Computed values

* Zn2SeTe [R3m], R3m order with 38% unlike pairs: Stillinger-Weber (force field) energy relative to the R3m order with 25% unlike pairs 0.341 meV/atom
* C2SiTi [R3m], R3m order with 38% unlike pairs: rSCAN (remark: doubtful: it includes the strain energy of another functional's geometry) energy relative to the R3m order with 25% unlike pairs 22.24 meV/atom
* ordered CdS0.5Te0.5 [R3m], R3m order with 12% unlike pairs: r²SCAN energy relative to the R3m order with 25% unlike pairs -1.924 meV/atom
* ordered Mg0.4Hg0.4Zn0.2Te [R3m], R3m order with 0% unlike pairs: OFR2 (remark: doubtful: it includes the strain energy of another functional's geometry) energy relative to the R3m order with 25% unlike pairs 0.887 meV/atom